Compound; Theory; Remark; Result
cyclo-C(CC)CCH(O)CHCHCH_ads at the Mo(111) surface; r2SCAN+rVV10//rev-vdW-DF2; the same calculation in rev-vdW-DF2 missed its lab check; E_form (ref. CH₄(g), H₂O(g), H₂(g)) 7.76 eV
CH₃C(CH₃)NC adsorbed on the Ni/Si-terminated NiSi(111) surface; RPBE//rev-vdW-DF2; the same calculation in rev-vdW-DF2 missed its lab check; E_form (ref. CH₄(g), NH₃(g), H₂(g)) 5.23 eV